Computed values

| formula | symmetry | system | method | remark | ²⁹Si isotropic hyperfine coupling constant [MHz] | A$_{dip}$(²⁹Si) (A∥ = A$_{iso}$ + 2A_dip) [MHz] |
|---|---|---|---|---|---|---|
| 4H-SiC | P63mc | F on C's site next to Sc on Si's site, 4H polytype, charge -1, spin 1/2, on the hexagonal site of Si and the quasi-cubic site of C, about Cs symmetry, nucleus: Si with 4 C at 1.88 to 1.90 Å, 5.18 Å from the atom with the most spin, mean of 2 alike | r²SCAN on HSE06 geometries | the isotropic part lacks core polarization | -30.9 | -2.24 |